DFT results

Task: estimate the HSE06 result for a (1-10)-oriented triclinic Ag2F5 surface (space group P-1) (top layer Ag, then 2 F, from the bulk band edges).
Answer: ionization energy 9.2 eV

Task: estimate the r2SCAN result for a (110)-oriented orthorhombic Sr3Hf2O7 surface (space group Ccce) (top layer O (out of SrO2), then SrO (out of SrO2) and HfO, from the bulk band edges).
Answer: ionization energy 5.8 eV

Q: What does r2SCAN give for a (110)-oriented orthorhombic Sr4RhTaO8 surface (space group Cmmm) (top layer a half-occupied layer of Rh, then Sr, from the bulk band edges)?
A: The ionization energy is 3.7 eV.

Q: What does r2SCAN+U+rVV10 give for the (01-1) surface of KTiCl3 (space group P1) (ending in K3Cl3 over Cl, from the bulk band edges)?
A: The ionization energy is 3.8 eV.